Simulation summary

At the DFT-PBEsol level, orthorhombic Ru₅CuAl₆ intermetallic (No. 65) shows an atomic volume of 13.2 A^3/atom.
At the WC level, cubic calcium titanium lead oxide Ca₂TiPbO₆ (No. 225) shows an atomic volume of 13.1 A^3/atom.
At the AM05 level, Cs3CoF6 (Fm-3m) (remark: not the ground state) shows a largest local magnetic moment (spin contribution) of 3.088 μ_B.
According to DFT-PBEsol, trigonal Co₃Pt₄Sn₄ intermetallic (No. 156) has a density ρ of 13.51 g/cc, a mean NN distance of 2.579 angstrom, a unit-cell parameter a of 4.333 angstrom, a c of 10.82 angstrom and a mean radius of the first coordination shell around the platinum site of 2.826 angstrom.
According to DFT-PBEsol, a nanosheet of WTaS₃Se (+2% in-plane uniaxial strain perpendicular to the shortest lattice vector) has a unit-cell parameter a of 3.247 angstrom, a b-axis lattice constant of 5.772 angstrom, a mean NN distance of 2.442 angstrom, a thickness between the outermost atoms of 3.248 angstrom, a minimum first-shell coordination distance d_min of W of 2.413 angstrom and a d_max from W to its first coordination shell of 2.559 angstrom.
According to DFT-r2SCAN, Ga4N2PAs (P3m1) has a density of states within about 0.2 eV of the Fermi energy of 0.064 states/eV per atom.
According to rev-vdW-DF2, ScAlN2 (R-3m) has a computed electronic band gap of 0.72 eV.
According to WC, tetragonal zirconium tungsten nitride ZrWN (No. 129) has a computed electronic band gap of 0.00 eV.
According to DFT-r2SCAN, monoclinic GaAl intermetallic (No. 12) (+2% isotropic strain within the (001) plane) has a unit-cell parameter a of 9.818 angstrom, a b-axis lattice constant of 2.982 angstrom, a c of 4.718 angstrom, a density ρ of 4.746 g/cc, a mean NN distance of 2.781 angstrom and a minimum first-shell coordination distance d_min of Al of 2.781 angstrom.
According to GFN1-xTB (tight binding), orthorhombic gallium aluminum phosphide Ga₂AlP₃ (No. 21) ((010) plane strained biaxially by +3%, remaining dimensions unchanged) has an E_strain of 17.96 meV/atom and a mean in-plane stress σ∥ (positive = tensile) of 4.063 GPa.
At the r²SCAN+SOC level, CsCl-type AlIr shows an atomic volume of 13.4 A^3/atom.
According to GFN1-xTB (tight binding), orthorhombic AlB₇As₈ (No. 44) has a wavenumber of the lowest-lying optical phonon at the Brillouin zone centre (negative if imaginary) of -368.4 1/cm.